1. C5H11NO5 [Cc], at 6 GPa: rev-vdW-DF2 calculated band gap 4.8 eV
2. calcium titanium chloride CaTiCl6 [R-3, No. 148]: LC-ωPBE calculated band gap 8.6 eV
3. C2N2S2Se [Pnma, No. 62], pressurized to 1.5 GPa: GW (G0W0@HSE06) calculated band gap 4.3 eV
4. Ba2CoAuN2 [Pmmm]: HSE06 calculated band gap 0.0 eV